Computed values

| Compound | Symmetry | Method | Mean radius of the first coordination shell around the iodine site [angstrom] |
|---|---|---|---|
| C5H4I2OS2 | C2/c | r²SCAN+D3(BJ) | 2.199 |
| AlSI | P2_1/m | r²SCAN+D3(BJ) | 2.461 |
| C6H6IN | P21/m | r²SCAN+D3(BJ) | 2.128 |